First-principles data

Compound & Symmetry & Theory & Result \\
\hline
Y2RuZn6 & P-3m1 & r²SCAN & average atomic basin volume of yttrium from Bader analysis 15.7 Å³; average atomic basin volume of ruthenium from Bader analysis 22.8 Å³; average atomic basin volume of zinc from Bader analysis 17.1 Å³ \\
Ca2LaMg9 & No. 166 & r²SCAN & average atomic basin volume of calcium from Bader analysis 17.9 Å³; average atomic basin volume of lanthanum from Bader analysis 31.7 Å³; average atomic basin volume of magnesium from Bader analysis 27.2 Å³ \\
Sc2Mg3Al3 & No. 6 & r²SCAN & average atomic basin volume of scandium from Bader analysis 13.8 Å³; average atomic basin volume of magnesium from Bader analysis 7.9 Å³; average atomic basin volume of aluminum from Bader analysis 34.9 Å³ \\
CsK2Bi & No. 225 & r2SCAN+rVV10 & average atomic basin volume of cesium from Bader analysis 41.6 Å³; average atomic basin volume of potassium from Bader analysis 24.1 Å³; average atomic basin volume of bismuth from Bader analysis 74.2 Å³ \\
C4H9NO3 & No. 19 & r2SCAN+rVV10 & average atomic basin volume of carbon from Bader analysis 6.8 Å³; average atomic basin volume of hydrogen from Bader analysis 4.6 Å³; average atomic basin volume of oxygen from Bader analysis 17.4 Å³; average atomic basin volume of nitrogen from Bader analysis 13.1 Å³ \\
KAs4O6Br & No. 191 & r2SCAN+rVV10 & average atomic basin volume of potassium from Bader analysis 20.6 Å³; average atomic basin volume of arsenic from Bader analysis 15.6 Å³; average atomic basin volume of oxygen from Bader analysis 15.3 Å³; average atomic basin volume of bromine from Bader analysis 35.8 Å³ \\
Y6Sb2As3Te & No. 12 & r2SCAN+rVV10 & average atomic basin volume of yttrium from Bader analysis 16.2 Å³; average atomic basin volume of antimony from Bader analysis 40.5 Å³; average atomic basin volume of arsenic from Bader analysis 34.6 Å³; average atomic basin volume of tellurium from Bader analysis 39.5 Å³ \\
CaCO3-IIIb & - & r²SCAN & average atomic basin volume of calcium from Bader analysis 11.7 Å³; average atomic basin volume of carbon from Bader analysis 3.0 Å³; average atomic basin volume of oxygen from Bader analysis 14.5 Å³ \\
Ti2Rh5P & No. 55 & r²SCAN & average atomic basin volume of titanium from Bader analysis 8.8 Å³; average atomic basin volume of rhodium from Bader analysis 15.7 Å³; average atomic basin volume of phosphorus from Bader analysis 12.9 Å³ \\
Pt3Bi2Sb & Cmcm & r²SCAN & average atomic basin volume of platinum from Bader analysis 22.0 Å³; average atomic basin volume of bismuth from Bader analysis 23.5 Å³; average atomic basin volume of antimony from Bader analysis 20.7 Å³ \\
C14H8N2S2 & P21/c & r2SCAN+rVV10 & average atomic basin volume of carbon from Bader analysis 10.3 Å³; average atomic basin volume of hydrogen from Bader analysis 6.5 Å³; average atomic basin volume of nitrogen from Bader analysis 15.9 Å³; average atomic basin volume of sulfur from Bader analysis 23.8 Å³ \\
Cu4HfSe4 & I-42m & r²SCAN & average atomic basin volume of copper from Bader analysis 15.3 Å³; average atomic basin volume of hafnium from Bader analysis 13.8 Å³; average atomic basin volume of selenium from Bader analysis 27.8 Å³ \\
LaNiCu2 & Cmcm & r²SCAN & average atomic basin volume of lanthanum from Bader analysis 21.8 Å³; average atomic basin volume of nickel from Bader analysis 14.4 Å³; average atomic basin volume of copper from Bader analysis 16.4 Å³ \\
K2Cu2NpTe4 & No. 12 & r2SCAN+rVV10 & average atomic basin volume of potassium from Bader analysis 22.1 Å³; average atomic basin volume of copper from Bader analysis 15.9 Å³; average atomic basin volume of neptunium from Bader analysis 21.8 Å³; average atomic basin volume of tellurium from Bader analysis 42.2 Å³ \\
Ta3Co & No. 223 & r²SCAN & average atomic basin volume of tantalum from Bader analysis 16.2 Å³; average atomic basin volume of cobalt from Bader analysis 16.0 Å³ \\
Mn2AsP & No. 187 & r²SCAN & average atomic basin volume of manganese from Bader analysis 10.7 Å³; average atomic basin volume of arsenic from Bader analysis 21.2 Å³; average atomic basin volume of phosphorus from Bader analysis 19.9 Å³ \\
Ca12Cu6Al & No. 204 & r²SCAN & average atomic basin volume of calcium from Bader analysis 18.6 Å³; average atomic basin volume of copper from Bader analysis 37.8 Å³; average atomic basin volume of aluminum from Bader analysis 68.8 Å³ \\
Rb4P2Se9 & C2/c & r2SCAN+rVV10 & average atomic basin volume of rubidium from Bader analysis 29.2 Å³; average atomic basin volume of phosphorus from Bader analysis 15.2 Å³; average atomic basin volume of selenium from Bader analysis 36.8 Å³ \\
RbKRuO4 & P21/m & r²SCAN & average atomic basin volume of rubidium from Bader analysis 27.1 Å³; average atomic basin volume of potassium from Bader analysis 20.0 Å³; average atomic basin volume of ruthenium from Bader analysis 12.6 Å³; average atomic basin volume of oxygen from Bader analysis 19.3 Å³ \\
TbS2 & P21/c & r²SCAN & average atomic basin volume of terbium from Bader analysis 15.5 Å³; average atomic basin volume of sulfur from Bader analysis 22.7 Å³ \\
YMnGa2 & No. 63 & r²SCAN & average atomic basin volume of yttrium from Bader analysis 16.0 Å³; average atomic basin volume of manganese from Bader analysis 16.3 Å³; average atomic basin volume of gallium from Bader analysis 21.3 Å³ \\
Ba3EuIr2O9 & No. 15 & r²SCAN & average atomic basin volume of barium from Bader analysis 23.1 Å³; average atomic basin volume of europium from Bader analysis 14.2 Å³; average atomic basin volume of iridium from Bader analysis 11.2 Å³; average atomic basin volume of oxygen from Bader analysis 13.0 Å³ \\
ZrCuSi2 & No. 139 & r²SCAN & average atomic basin volume of zirconium from Bader analysis 13.8 Å³; average atomic basin volume of copper from Bader analysis 12.6 Å³; average atomic basin volume of silicon from Bader analysis 17.8 Å³ \\
ZnNi4O6 & No. 63 & r2SCAN+U & average atomic basin volume of zinc from Bader analysis 8.8 Å³; average atomic basin volume of nickel from Bader analysis 8.0 Å³; average atomic basin volume of oxygen from Bader analysis 10.2 Å³ \\